Cs2WOCl5 in I4mm by r2SCAN+U+rVV10 → volume per atom 28.7 A^3/atom
Ta3V3Sb2 in R32 by r²SCAN → volume per atom 16.6 A^3/atom
CsK2CuF6 in P2_1/c by r²SCAN → d_NN(Cu–F) 1.89 Å, d_NN(K–F) 2.60 Å, d_NN(Cs–F) 2.79 Å
La5MgAl3 in P6_3/mcm by r²SCAN → V_zz at the Mg nucleus -0.15 ×10²¹ V/m², magnesium electric field gradient (EFG) asymmetry parameter 0.00, unsigned quadrupole coupling constant (QCC) of Mg 0.726 MHz, highest ν_NQR(Mg) 0.218 MHz, V_zz at the Al nucleus 0.95 ×10²¹ V/m², aluminum electric field gradient (EFG) asymmetry parameter 0.30
C32H24N2O2 in C2 by r2SCAN+rVV10 shifted to the HSE06 gap → static refractive index n(0) 1.87, optical dielectric constant 3.48, refractive index at 589 nm 1.97, long-wavelength birefringence 0.182, birefringence at 589 nm 0.223, V_d 8.8
Tl5CrBr8 in Cmmm by r2SCAN+U+rVV10 → energy above hull (E_hull) 76 meV/atom, volumetric mass density 5.28 g/cm³, heat of formation with spin-orbit effects included -0.834 eV atom⁻¹
KZnMnCl5 in C2/c by r2SCAN+U+rVV10 → unsigned quadrupole coupling constant (QCC) of Zn 3.78 MHz, highest ν_NQR(Zn) 1.03 MHz, V_zz at the Mn nucleus -4.32 ×10²¹ V/m², manganese electric field gradient (EFG) asymmetry parameter 0.37, unsigned quadrupole coupling constant (QCC) of Mn 34.5 MHz, highest ν_NQR(Mn) 10.1 MHz
Na6ZnBr8 in Fm-3m by r2SCAN+rVV10 → ΔE(VB1–VB2) 0.00 eV